Computed values

## rhombohedral AgBS2 [R3c, No. 161]
DFT-r2SCAN results
percent change of axes for 1 percent of volume (a): 0.01
percent change of axes for 1 percent of volume (c): 0.98

## monoclinic Ba5CrN5 [C2/m, No. 12]
r2SCAN+rVV10 results
percent change of axes for 1 percent of volume (a): 0.27
percent change of axes for 1 percent of volume (b): 0.16
percent change of axes for 1 percent of volume (c): 0.58

## hexagonal Y5Pb3 [P63/mcm, No. 193]
DFT-r2SCAN results
percent change of axes for 1 percent of volume (a): 0.27
percent change of axes for 1 percent of volume (c): 0.45

## SrPtGe3 [I4mm]
DFT-r2SCAN results
percent change of axes for 1 percent of volume (a): 0.35
percent change of axes for 1 percent of volume (c): 0.31

## orthorhombic Sr3Sn2O7 [Cmcm, No. 63]
DFT-r2SCAN results
percent change of axes for 1 percent of volume (a): 0.33
percent change of axes for 1 percent of volume (b): 0.30
percent change of axes for 1 percent of volume (c): 0.37

## NASICON-type AgZr2(PO4)3
DFT-r2SCAN results
percent change of axes for 1 percent of volume (a): 0.26
percent change of axes for 1 percent of volume (c): 0.48

## β-MnO2
r2SCAN+U results
percent change of axes for 1 percent of volume (a): 0.37
percent change of axes for 1 percent of volume (c): 0.26

## BaSeO4 [Pnma]
DFT-r2SCAN results
percent change of axes for 1 percent of volume (a): 0.25
percent change of axes for 1 percent of volume (b): 0.43
percent change of axes for 1 percent of volume (c): 0.32

## tetragonal Sr4As2O [I4/mmm, No. 139]
r2SCAN+rVV10 results
percent change of axes for 1 percent of volume (a): 0.32
percent change of axes for 1 percent of volume (c): 0.36

## CH4LiN3 [P21/c]
r2SCAN+rVV10 results
percent change of axes for 1 percent of volume (a): 0.44
percent change of axes for 1 percent of volume (b): 0.37
percent change of axes for 1 percent of volume (c): 0.20

## tetragonal Sr2HfO4 [P42/ncm, No. 138]
DFT-r2SCAN results
percent change of axes for 1 percent of volume (a): 0.33
percent change of axes for 1 percent of volume (c): 0.34

## tetragonal Al2SbAs [P-4m2, No. 115]
r2SCAN+rVV10 results
percent change of axes for 1 percent of volume (a): 0.34
percent change of axes for 1 percent of volume (c): 0.32

## monoclinic Mn5O8 [C2/m, No. 12]
r2SCAN+U results
percent change of axes for 1 percent of volume (a): 0.33
percent change of axes for 1 percent of volume (b): 0.29
percent change of axes for 1 percent of volume (c): 0.28

## tetragonal Sr2FeCrAsO3 [P4/nmm, No. 129]
DFT-r2SCAN results
remark: In frozen waves, with the same functional and other k-points, the mode nearest to the one at 133 cm⁻¹ lies at 148, so that frequency is doubtful; In frozen waves, with the same functional and other k-points, the mode nearest to the one at 262 cm⁻¹ lies at 252, so that frequency is doubtful
percent change of axes for 1 percent of volume (a): 0.24
percent change of axes for 1 percent of volume (c): 0.53

## HgAsP [R3m]
r2SCAN+rVV10 results
percent change of axes for 1 percent of volume (a): 0.13
percent change of axes for 1 percent of volume (c): 0.74

## MnGa2 [P4/mmm]
DFT-r2SCAN results
percent change of axes for 1 percent of volume (a): 0.40
percent change of axes for 1 percent of volume (c): 0.21

## monoclinic Li4Ca3Si2N6 [C2/m, No. 12]
DFT-r2SCAN results
percent change of axes for 1 percent of volume (a): 0.30
percent change of axes for 1 percent of volume (b): 0.36
percent change of axes for 1 percent of volume (c): 0.34

## rutile RuO2
DFT-r2SCAN results
percent change of axes for 1 percent of volume (a): 0.41
percent change of axes for 1 percent of volume (c): 0.18

## MoSi2-type Ti2Zn [I4/mmm]
DFT-r2SCAN results
percent change of axes for 1 percent of volume (a): 0.33
percent change of axes for 1 percent of volume (c): 0.34

## triclinic Ti7O13 [P-1, No. 2]
r2SCAN+U results
percent change of axes for 1 percent of volume (a): 0.36
percent change of axes for 1 percent of volume (b): 0.37
percent change of axes for 1 percent of volume (c): 0.33

## orthorhombic BiMg2VO6 [Cmcm, No. 63]
DFT-r2SCAN results
percent change of axes for 1 percent of volume (a): 0.25
percent change of axes for 1 percent of volume (b): 0.54
percent change of axes for 1 percent of volume (c): 0.21

## tetragonal Ca2CuFeO3Se [P4/nmm, No. 129]
DFT-r2SCAN results
percent change of axes for 1 percent of volume (a): 0.27
percent change of axes for 1 percent of volume (c): 0.46

## triclinic SrSi7P10 [P1, No. 1]
DFT-r2SCAN results
percent change of axes for 1 percent of volume (a): 0.28
percent change of axes for 1 percent of volume (b): 0.34
percent change of axes for 1 percent of volume (c): 0.38

## Hf2TiC3 [P-3m1]
DFT-r2SCAN results
percent change of axes for 1 percent of volume (a): 0.34
percent change of axes for 1 percent of volume (c): 0.33

## tetragonal Ir2TiAl [I4/mmm, No. 139]
DFT-r2SCAN results
percent change of axes for 1 percent of volume (a): 0.33
percent change of axes for 1 percent of volume (c): 0.35

## reidite (ZrSiO4) [I41/a]
DFT-r2SCAN results
percent change of axes for 1 percent of volume (a): 0.25
percent change of axes for 1 percent of volume (c): 0.49

## 2H-MoSe2
r2SCAN+rVV10 results
percent change of axes for 1 percent of volume (a): 0.13
percent change of axes for 1 percent of volume (c): 0.74

## beta-MoSi2 [P6222]
DFT-r2SCAN results
percent change of axes for 1 percent of volume (a): 0.36
percent change of axes for 1 percent of volume (c): 0.29

## monoclinic Sr2(CN2)Cl2 [C2/m, No. 12]
DFT-r2SCAN results
percent change of axes for 1 percent of volume (a): 0.16
percent change of axes for 1 percent of volume (b): 0.40
percent change of axes for 1 percent of volume (c): 0.42

## monoclinic MnSb2S4
r2SCAN+rVV10 results
percent change of axes for 1 percent of volume (a): 0.19
percent change of axes for 1 percent of volume (b): 0.05
percent change of axes for 1 percent of volume (c): 0.65

## weberite Ca2Sb2O7
DFT-r2SCAN results
percent change of axes for 1 percent of volume (a): 0.29
percent change of axes for 1 percent of volume (b): 0.32
percent change of axes for 1 percent of volume (c): 0.39

## CaSn [Cmcm]
DFT-r2SCAN results
percent change of axes for 1 percent of volume (a): 0.35
percent change of axes for 1 percent of volume (b): 0.34
percent change of axes for 1 percent of volume (c): 0.31